Calculated properties

## gas-phase negative ion formation via e⁻ + PbCl4 → PbCl3 + Cl⁻
ωB97M-V//ωB97X-D3(BJ) results
remark: not checked against measurements
0 K thermochemical threshold energy: -1.00 eV

## Lu6Ni2Sn in Immm, r2SCAN-optimized geometry with lattice parameters a < b < c
r²SCAN with spin–orbit coupling + Boltzmann transport with a constant mean free path results
remark: not checked against measurements
three-axis average of the transverse orbital MR at a field-mean free path product of 100 T nm: 3.4 %
three-axis average of the transverse orbital MR at a field-mean free path product of 1000 T nm: 91 %
longitudinal Lorentz-force magnetoresistance Δρ/ρ0 (three-axis mean, B × mean free path = 100 T nm): 1.2 %
longitudinal Lorentz-force magnetoresistance Δρ/ρ0 (three-axis mean, B × mean free path = 1000 T nm): 22 %

## methylated amorphous SiO2 (a model of SiOCH), with 2.8 Si-CH3 and 1.4 OH per nm², reaction [C7H5O2]* + Ru(tmm)(CO)3 → [C7H5O2]Ru(tmm)(CO)2* + CO (Ru(tmm)(CO)3 = tricarbonyl(trimethylenemethane)ruthenium) at a full inhibitor layer of benzoic acid (bound by PhCOOH + OH* → C7H5O2* + H2O; 0.7 per nm²), 1.45 nm² cell, gas at 10 Pa
transition-state theory on rev-vdW-DF2//r²SCAN+rVV10 results
remark: not checked against measurements; an unconfirmed saddle; one patch of a glass that a learned potential made; the slab may have a lower form; with estimated vibrations
log10 of the net turnover frequency in s⁻¹ at 150 °C, neglecting competing reactions: -17.5
log10 of the net turnover frequency in s⁻¹ at 250 °C, neglecting competing reactions: -14.3
log10 of the net turnover frequency in s⁻¹ at 350 °C, neglecting competing reactions: -12.1

## a free-standing (100) film of 10 cation layers cut from rutile (P42/mnm) TiO2, bare
one-shot HSE06 on r²SCAN+rVV10 orbitals and geometries results
remark: not checked against measurements; one-shot gaps come out too wide in this compound; the k-mesh can miss a band edge
electron affinity Eea of the termination with the higher vacuum energy, using the bulk conduction band edge: 4.62 eV
Eea relative to the bulk conduction-band edge (face with the lower vacuum energy): 4.59 eV

## CFC(O)CCO adsorbed on the Cu(111) surface
r²SCAN+rVV10//rev-vdW-DF2 results
remark: the same calculation in rev-vdW-DF2 missed its lab check
E_form using H2O, CH4, HF and H2 gases as references: 9.30 eV

## monoclinic HfO2 in P21/c, N on O's site, threefold O site, charge -1, no free-carrier scattering, 1e20 defects/cm³, averaged over directions
HSE06 (partly with r²SCAN force constants) + T-matrix and Boltzmann transport results
remark: the same calculation in r2SCAN missed its lab check on dopants that give free carriers; the defect's scattering is probably a little low; the host's anharmonic force constants fit less well than usual
lattice thermal conductivity at 300 K with defect scattering from force-constant changes only: 12.7 W/m-K

## the reaction Pt(CH3)* → Pt* + CH3* on Si-terminated PtSi(011) (axes b < a < c)
RPBE//rev-vdW-DF2 results
remark: this method puts whole depositions too far uphill
reaction energy with each species adsorbed separately: -0.22 eV

## amorphous In-Ga-Zn oxide (In:Ga:Zn = 1:3:2), O atom (bonded to 1 In, 1 Ga and 2 Zn; 3.71 Å from the defect) at an O vacancy holding one H (charge +1; as H on metal; the missing O was bonded to 1 In, 1 Ga and 2 Zn; nearest metals Ga at 1.8 Å, Zn at 1.9 Å, In at 2.4 Å, Zn at 2.6 Å and Ga at 3.6 Å)
r2SCAN results
remark: not checked against measurements; a learned potential made the glass; without the cell's charged background, about 0.2 eV higher per unit of positive charge; with the core hole its sign may differ
initial-state O 1s core-level shift (CLS) from the mean O binding energy in the defect-free film: 0.40 eV
defect-induced initial-state shift in the O 1s binding energy of the same atom: 0.14 eV